{"formula": "Sn2Ge5Si", "sg": "P3m1", "case": "-1.6% biaxial strain in the (0001) plane", "xc": "DFT (PBEsol)", "out-of-plane strain ε_⊥ for the (0001) orientation [%]": 0.615}